formula  symmetry  case  theory  shortest C-Cu interatomic distance [Å]
Cu  No. 225  pair of substitutional ruthenium (replacing copper) and interstitial carbon atoms, 4.08 Å pair in a 108-site cell, 1 host atom common to both first shells, C–Cu coordination number 6  r2SCAN  1.89